Calculated properties

Formula & Space group & System & Theory & Remark & CBM effective mass [m_0] \\
\hline
monoclinic Bi$_{2}$ScSbTe$_{6}$ & No. 6 & - & rVV10 & doubtful & 0.25 \\
tetragonal MgAl$_{2}$GeN$_{4}$ & No. 121 & - & mBJ & - & 0.34 \\
cubic Mg$_{2}$GeO$_{4}$ & No. 227 & - & LDA & - & 0.33 \\
ilmenite-type ZnSnO$_{3}$ & - & -3% uniaxial strain along [0001] & r²SCAN & - & 0.22 \\
rhombohedral MgSc$_{2}$GeO$_{6}$ & No. 146 & - & r²SCAN & - & 0.94 \\
rhombohedral CdGeCl$_{6}$ & No. 148 & on the lattice of CdSnCl6 & optB86b-vdW & - & 0.51 \\
SrCdS2O8 & R-3 & on the lattice of SrMgS2O8 & PBEsol+D3(BJ) & - & 0.59 \\
trigonal BeSe & No. 164 & - & rev-vdW-DF2 & - & 0.49 \\
trigonal HfZr$_{2}$Se$_{6}$ & No. 163 & +1% biaxial strain in the (0001) plane & r2SCAN+D3(BJ) & - & 0.56 \\
hexagonal CsBrCl$_{2}$ & No. 194 & +2% biaxial strain in the (0001) plane & TASK & - & 3.33 \\
tetragonal NaCu$_{2}$VS$_{4}$ & No. 111 & on the lattice of NaCu2VSe4 & SCAN & - & 2.85 \\
Cs2PdHg2Cl8 & C2/m & - & M06-SX & - & 1.65 \\
Zr3HfO8 & Pmm2 & - & TPSS & - & 0.82 \\
triclinic C$_{4}$H$_{5}$N$_{3}$O$_{5}$ & No. 2 & -3.6% biaxial strain in the (001) plane, other dimensions held & HSE06+D3(BJ) & doubtful & 5.86 \\
rhombohedral BiScO$_{3}$ & No. 160 & - & r²SCAN & - & 0.34 \\
rhombohedral BaNiF$_{6}$ & No. 166 & +3% biaxial strain in the (0001) plane & AM05 & doubtful & 2.42 \\